MoTiCN (#156), -1% [0001] uniaxial strain by SCAN => mean density of states in a window of roughly ±0.2 eV centred on EF 0.841 states/eV per atom, average Fermi velocity 2.712 10⁵ m/s
InGaSb2 (#156), biaxial ε∥ = +1%, (0001) plane by DFT (PBE) => mean density of states in a window of roughly ±0.2 eV centred on EF 0.027 states/eV per atom
D023 hafnium trialuminide, biaxial ε∥ = +1.5%, (100) plane by vdW-DF-cx => mean density of states in a window of roughly ±0.2 eV centred on EF 0.282 states/eV per atom
Pt6GeSi2 (#189), -3% [11-20] uniaxial strain by BLYP => mean density of states in a window of roughly ±0.2 eV centred on EF 0.217 states/eV per atom
Hg2SSe (R-3m) by DFT (PBEsol) => mean density of states in a window of roughly ±0.2 eV centred on EF 0.523 states/eV per atom, average Fermi velocity 5.201 10⁵ m/s
awaruite (Ni3Fe) by DFT (PBEsol) => mean density of states in a window of roughly ±0.2 eV centred on EF 0.748 states/eV per atom, average Fermi velocity 3.256 10⁵ m/s, spin polarization P close to the Fermi level -59.19 %, highest spin magnetic moment among all atomic sites 2.917 Bohr magnetons [measured: ordered moment = 3 μB (for Fe, ordered alloy, approximate value, neutron scattering)]
Hf2RuNiSi2 (R-3m), at 1.5 GPa by DFT-LDA => mean density of states in a window of roughly ±0.2 eV centred on EF 0.288 states/eV per atom
TaTiSi4 (#22), [100] axis strained by +4.5%, remaining dimensions unchanged by LAK => mean density of states in a window of roughly ±0.2 eV centred on EF 0.243 states/eV per atom